Crystal & Symmetry & Functional & Result \\
\hline
scandium tantalum carbide (ScTa$_2$C$_3$) & Immm & r2SCAN & states at Fermi level with spin-orbit coupling 0.23 per eV per atom; cohesive energy with spin-orbit coupling 7.81 eV/atom \\
strontium gold nitride (Sr$_5$Au$_2$N$_2$) & C2/m & r2SCAN+rVV10 & states at Fermi level with spin-orbit coupling 0.32 per eV per atom \\
Ta$_6$Fe$_5$Co intermetallic & Immm & r2SCAN & states at Fermi level with spin-orbit coupling 0.58 per eV per atom; cohesive energy with spin-orbit coupling 6.15 eV/atom \\
Cr$_2$CoIr intermetallic & I4/mmm & r2SCAN & states at Fermi level with spin-orbit coupling 1.04 per eV per atom; cohesive energy with spin-orbit coupling 4.52 eV/atom \\